DFT results

C interstitial near the SiO$_{2}$/4H-SiC(11$\bar{2}$0) interface, 2.5 Å deep in a-SiO$_{2}$ from interface 2, coordination 2 O + 1 Si (q = +2), 2 O + 1 Si (q = -2) by HISS (remark: one site in one model; includes a wider rearrangement of the stack; its rebonding leaves an atom further out short of a bond; the same calculation in HSE06 missed its lab check) -> E$_{t}$ − E$_{v}$ (0/-1), 4H-SiC 3.00 eV, E$_{t}$ − E$_{v}$ (-1/-2), 4H-SiC 3.64 eV